DFT results

r²SCAN gives a neutral Pt vacancy (site 3 of 4) in trigonal Al9Cu2Pt4 (space group P3m1) (supercell size: 45 atoms, reference: pure elements) a formation energy of 3.36 eV. AM05 predicts that neutral H in an interstitial position in hexagonal N4NbTa2Zr (space group P-6m2) (supercell size: 32 atoms, reference: pure elements) (remark: doubtful: it includes the strain energy of another functional's geometry) has a formation energy of 0.74 eV. r²SCAN predicts that a neutral P antisite on the As site in trigonal Al6AsP2Sb3 (space group P3m1) (supercell size: 48 atoms, reference: pure elements) has a formation energy of -0.07 eV. r2SCAN+SOC gives a neutral Au self-interstitial in tetragonal Au4Ga3InSr2 (space group P-4m2) (supercell size: 30 atoms, reference: pure elements) (remark: doubtful: it includes the strain energy of another functional's geometry) a formation energy of 0.80 eV. HSE predicts that a neutral Y vacancy (next to 2 Pd and 2 Se) in Y7Pd2Se2 (space group Imm2) (33-atom cell, from the pure elements) (remark: doubtful: it includes the strain energy of another functional's geometry) has a formation energy of 2.53 eV. r²SCAN gives a neutral Cu antisite on the Si site in tetragonal Cu2PdSiTe4 (space group I-42m) (supercell size: 32 atoms, reference: pure elements) a formation energy of 0.34 eV. MACE-MPA-0 (machine-learned potential) gives a neutral Ga vacancy (4-fold site) in tetragonal AuBa2Ga3Ge4 (space group P-4m2) (supercell size: 30 atoms, reference: pure elements) a formation energy of 0.39 eV. HSE gives a neutral Br vacancy in tetragonal BrPZn2 (space group I-42d) (supercell size: 32 atoms, reference: pure elements) (remark: doubtful: it includes the strain energy of another functional's geometry) a formation energy of 3.74 eV. HSE gives a neutral Al vacancy (next to 1 Al and 11 Ga) in monoclinic Al3Ga8 (space group C2/m) (44-atom simulation cell, Ga-rich chemical potentials) (remark: doubtful: it includes the strain energy of another functional's geometry) a formation energy of 0.09 eV. optB88-vdW predicts that a neutral Sn antisite on the Pt site (site 1 of 2) in trigonal Pt2Se8SnTi (space group P3m1) (supercell size: 36 atoms, reference: pure elements) (remark: doubtful: it includes the strain energy of another functional's geometry) has a formation energy of 0.20 eV. optB88-vdW gives a neutral Te vacancy (next to 1 Hf and 2 Ti) in a sheet of Hf2Se4Te2Ti (supercell size: 27 atoms, reference: pure elements) (remark: doubtful: it includes the strain energy of another functional's geometry) a formation energy of 1.71 eV. HSE gives a neutral Te vacancy (next to 3 Cu and 1 In) in rhombohedral copper indium telluride (space group R3m) (supercell size: 28 atoms, reference: pure elements) (remark: doubtful: it includes the strain energy of another functional's geometry) a formation energy of 1.18 eV. PET-OMat-S (machine-learned potential) predicts that a neutral Ge vacancy in monoclinic GeRhSc2Si (space group C2/m) (supercell size: 30 atoms, reference: pure elements) has a formation energy of 2.75 eV. DFT-LDA gives a neutral Ir antisite on the Si site in tetragonal Ir2Si2Sr (space group I4/mmm) (supercell size: 45 atoms, reference: pure elements) (remark: doubtful: it includes the strain energy of another functional's geometry) a formation energy of 2.53 eV. GGA-PBEsol gives a neutral Pt interstitial in ZrPt5Zn4 (space group P4/mmm) (40-atom cell, from the pure elements) a formation energy of 4.43 eV. SG4 predicts that a neutral Pt antisite on the W site in rhombohedral Pt5W (space group R32) (24-atom simulation cell, Pt-rich chemical potentials) (remark: doubtful: it includes the strain energy of another functional's geometry) has a formation energy of -0.08 eV.